Calculated properties

Q: What does HISS give for a F interstitial defect in α-quartz SiO<sub>2</sub> [P3<sub>2</sub>21, #154] (spin magnetic moments of 1 and 0 μB in charge states 0 and -1, respectively) (remark: the carrier changes its orbital on the way; such barriers missed their lab check, and real ones can be far lower)?
A: The Marcus capture barrier (electron capture at charge 0) is 1.92 eV and the Marcus capture barrier (hole capture at charge -1) is 0.03 eV.